Calculated properties

With RPBE ΔSCF on r²SCAN+rVV10 geometries, we obtain for a surface Cu atom (bonded to 9 Cu, and to Cl of the adsorbate; 0.2 Å above the adsorbate-free surface's top heavy atom; one of 2 alike) beside intact adsorbed ZnCl2 on Cu(111) (clean surface) (1.14 nm⁻² coverage) (remark: its lab check passed, but had no case like this; at best metastable, as a reacted form is lower) a BE(Cu 2p3/2) relative to the Fermi edge with single-line experimental calibration of 932.48 eV and a ΔBE(Cu 2p3/2) vs. the substrate peak of -0.33 eV.